Calculated properties

r2SCAN+rVV10 run on a-SiO2 with a surface OH coverage of 4.1 per nm², reaction O-[C6H15Si]* + MoCl5 → O-MoCl4* + [C6H15Si]Cl at a full inhibitor layer of butyl(dimethylamino)dimethylsilane (bound by SiMe2(nBu)(NMe2) + H* → SiC6H15* + C2H7N; 2.1 per nm²), less one molecule per cell,, in-plane cell area 1.45 nm² (remark: not checked against measurements; one patch of a glass that a learned potential made; the slab has a lower form) finished: TS energy relative to separated reactants = 1.39 eV, activation energy from the adsorbed state = 2.06 eV, energy of the adsorbed products relative to the separated reactants = 0.04 eV, E(separated products) − E(separated reactants) = 0.17 eV